Simulation summary

1. Hf3PdCu2Zn3 (P-62m): optB88-vdW DOS near EF (about ±0.2 eV) 0.672 states/eV per atom
2. B2 RhIn, under biaxial strain of +3% in the (001) plane: DFT (r2SCAN) DOS near EF (about ±0.2 eV) 0.514 states/eV per atom, average vF 4.330 10⁵ m/s, E(ε) − E(0) 12.09 meV atom⁻¹, average in-plane normal stress (+ tensile, − compressive) 5.443 GPa
3. W2HfS5Te (P3m1): DFT-LDA DOS near EF (about ±0.2 eV) 0.174 states/eV per atom
4. TaMoN (P4/nmm), +2% uniaxial deformation along [001]: DFT (PBEsol) DOS near EF (about ±0.2 eV) 0.259 states/eV per atom, E(ε) − E(0) 6.568 meV atom⁻¹, tension-positive uniaxial stress 8.631 GPa